Calculated properties

Task: estimate the optB88-vdW on rev-vdW-DF2 geometries result for an ordered monolayer of the amine C18H39N (R-NH2 → RNH2*, R = octadecyl) on (111) face of bare rhodium (1-molecule cell, 5.36 molecules/nm²) (remark: this kind of calculation missed its lab check; such changes were mostly too negative; noisy by about 0.05 eV).
Answer: ΔΦ -3.37 eV

Q: What does ωB97X-D3(BJ) give for the reactant complex of the gas-phase abstraction Cu(hfac)(vtms) + OH → Cu(Si(CH2)(CH3)2(CHCH2))(hfac) + H2O (doublet; hfac: hexafluoroacetylacetonate, vtms: vinyltrimethylsilane, SiC5H12)?
A: The carbon–hydrogen distance for the bond that the reaction cleaves is 1.10 Å, the Mayer bond order of the C–H bond broken in the reaction is 0.91, the r(O–H) for the bond made in the reaction is 2.46 Å and the Mayer bond order of the new O–H bond made by the reaction is 0.00.

Task: estimate the r2SCAN on HSE06 geometries result for a defect pair of a vanadium atom occupying a silicon lattice site and a missing carbon atom in 4H-silicon carbide (P6$_3$mc) (4H polytype, charge 0, spin 1/2, on the hexagonal site of C and the hexagonal site of Si, about Cs symmetry, nucleus: C with 3 Si at 1.86 to 1.89 Å and 1 V at 2.05 Å, 2.05 Å from the atom with the most spin, mean of 2 alike).
Answer: local spin population from Voronoi analysis -0.012 electrons

Q: What does harmonic transition-state theory on RPBE//rev-vdW-DF2 give for the reaction Ti(C6H6)2* → Ti(cyclo[CCHCHCHCHCH])(C6H6)* + H* on Si-terminated C54-TiSi2(111) precovered with 7.7 CH3 per nm² (1.82 nm² cell) (remark: the surface itself rearranges; the layer rearranges into a higher form than its reference, and a lower one may exist; the barrier may be too low, as DFT didn't follow the whole path; may be too fast, as any rise to the separated fragments isn't counted; the reactant is unbound in this method, so this means little)?
A: The log10 k$_f$(200 °C) in s⁻¹ is -31.5, the log10 k$_f$(300 °C) in s⁻¹ is -24.1 and the log10 k$_f$(400 °C) in s⁻¹ is -18.8.

Task: estimate the rev-vdW-DF2 result for the reaction Hf(N(CH3)2)3(NH3)* → Hf(N(CH3)2)2(NH3)* + N(CH3)2* on Hf/N-terminated HfN(100).
Answer: Hf–N distance in the transition state, breaking bond 3.73 Å, imaginary frequency of the transition state (magnitude, rigid slab) 130 cm^-1, net charge on the adsorbate at the saddle point (Bader partitioning) -0.97 e and zero-point energy correction to the forward activation energy -0.06 eV

Task: estimate the LAK with a full core hole on r2SCAN geometries result for an O atom (neighbours Ga at 1.81 Å (which has 4 O), In at 2.09 Å (6 O), In at 2.13 Å (5 O)) in amorphous ternary oxide containing indium and gallium in a mole ratio of 3 to 1 (quenched sample no. 6, free of defects, convolved with a 1 eV broadening function, energies calibrated on the observed peak of ZnO) (remark: such values missed their lab check; a learned potential made the glass).
Answer: oxygen K-edge photoabsorption onset (defined by σ reaching 0.25 Mb) 532.21 eV, O K-edge XAS centroid (528–548 eV) 538.80 eV, position of the 1st of 5 absorption peaks at the O K edge 533.8 eV, energy of the 2nd of 5 maxima in the oxygen K-edge X-ray absorption spectrum 535.9 eV, oxygen K-edge NEXAFS peak position (3rd peak out of 5) 539.4 eV and X-ray absorption peak energy E$_p$ (O K edge, 4th of 5 peaks) 542.0 eV

Task: estimate the hybrid DFT (HSE06) result for Tc$_{\mathrm{Ti}}$ in rutile titanium dioxide (P4$_2$/mnm) (M$_{tot}$ = 2 μ_B at q = +1, M$_{tot}$ = 3 μ_B at q = 0) (remark: depends on the cell's size; such values missed their lab check).
Answer: structural relaxation energy of the q = +1 state from the atomic positions of the q = 0 state 0.87 eV, Huang–Rhys factor for lattice relaxation after the charge-state change 0 → +1, evaluated in charge state +1 27, ħω_eff, charge state q = +1, along the +1/0 configuration coordinate 25 meV, structural relaxation energy of the q = 0 state from the atomic positions of the q = +1 state 1.00 eV, Huang–Rhys factor for lattice relaxation after the charge-state change +1 → 0, evaluated in charge state 0 32 and ħω_eff, charge state q = 0, along the +1/0 configuration coordinate 25 meV

Q: What does DD-r2SCAN give for a B$_{\mathrm{Ge}}$-v$_{\mathrm{Ge}}$ pair in zinc-blende SiGe (F$\bar{4}$3m) (ordered alloy, total magnetic moment 0 μB for q = -1 and 1 μB for q = -2, metastable configuration for q = -1) (remark: the same atoms are lower as another defect; the spin is unsure; the pair isn't bound at some charges; such values missed their lab check)?
A: The structural relaxation energy of the q = -1 state from the atomic positions of the q = -2 state is 0.16 eV, the Huang–Rhys factor for lattice relaxation after the charge-state change -2 → -1, evaluated in charge state -1 is 7.0, the ħω_eff, charge state q = -1, along the -1/-2 configuration coordinate is 23 meV, the structural relaxation energy of the q = -2 state from the atomic positions of the q = -1 state is 0.15 eV, the Huang–Rhys factor for lattice relaxation after the charge-state change -1 → -2, evaluated in charge state -2 is 6.3 and the ħω_eff, charge state q = -2, along the -1/-2 configuration coordinate is 24 meV.